First-principles data

| compound | symmetry | theory | result |
|---|---|---|---|
| Os$_{2}$Si | I4/mmm, No. 139 | DFT-PBE | density 16.82 g/cm3; energy above the convex hull of competing phases 169 meV/atom; energy of cohesion 7.20 eV/atom; electronic density of states at the Fermi level N(E$_{F}$) 0.79 per eV per atom |
| Ca$_{2}$PoCl$_{2}$ | R$\bar{3}$m, No. 166 | rev-vdW-DF2 | calculated offset of the lowest direct gap above the band gap E$_{g}$ in a free-standing single layer 0.22 eV; depth of the highest occupied state below the vacuum level in an isolated layer 4.99 eV; vacuum level difference across the freestanding monolayer 0.00 eV; calculated E$_{g}$(monolayer) − E$_{g}$(bulk) 0.16 eV; net sheet magnetisation of a free-standing layer 0 μB per nm² |
| Lu$_{2}$AgCuSe$_{4}$ | P2/m, No. 10 | DFT-r2SCAN | density 7.62 g/cm3; energy above the convex hull of competing phases 24 meV/atom; energy of cohesion 4.53 eV/atom |
| CsFeOSe | P4$_{1}$, No. 76 | DFT-r2SCAN | atomic volume 26.1 A^3/atom |
| CrSi2N4 | P63/mmc | DFT-HSE06 | calculated VBM–CBM gap 0.59 eV |
| LaAuAs | P6$_{3}$/mmc, No. 194 | DFT-r2SCAN | bulk modulus B 78 GPa |
| BaPtF6 | R-3 | DFT-PBE | density 6.04 g/cm3; energy above the convex hull of competing phases -176 meV/atom; energy of cohesion 4.21 eV/atom |
| LiRh$_{2}$Ga | Fm$\bar{3}$m, No. 225 | DFT-r2SCAN | density 9.18 g/cm3; energy of cohesion 4.38 eV/atom; electronic density of states at the Fermi level N(E$_{F}$) 0.52 per eV per atom |
| Os$_{2}$NbAl | Fm$\bar{3}$m, No. 225 | DFT-r2SCAN | density 13.99 g/cm3; energy above the convex hull of competing phases -197 meV/atom; energy of cohesion 7.12 eV/atom; electronic density of states at the Fermi level N(E$_{F}$) 0.06 per eV per atom |
| SrCuScSe3 | Cmcm | r2SCAN+rVV10 | density 5.36 g/cm3; energy above the convex hull of competing phases -33 meV/atom; energy of cohesion 4.77 eV/atom |
| AgPbTe$_{2}$ | R$\bar{3}$m, No. 166 | DFT-PBE | density 8.01 g/cm3; energy above the convex hull of competing phases 65 meV/atom; energy of cohesion 2.74 eV/atom; electronic density of states at the Fermi level N(E$_{F}$) 0.71 per eV per atom |
| Ba$_{2}$GaTaO$_{6}$ | Fm$\bar{3}$m, No. 225 | evGW0 from PBE | minimum vertical QP gap in eigenvalue-only self-consistent GW with fixed W (evGW0) 6.08 eV |
| RbAl(SO$_{4}$)$_{2}$ | P$\bar{3}$, No. 147 | DFT-r2SCAN | atomic volume 13.6 A^3/atom |
| Rb$_{2}$SbBrCl$_{4}$ | C2, No. 5 | DD-RSH-CAM with spin-orbit coupling | calculated VBM–CBM gap 3.11 eV |
| Rh$_{2}$Sn | P6$_{3}$/mmc, No. 194 | DFT-r2SCAN | magnetic moment per atom 0.00 μB/atom |
| GdNpO$_{4}$ | P4/mmm, No. 123 | DFT-r2SCAN | calculated VBM–CBM gap 0.41 eV |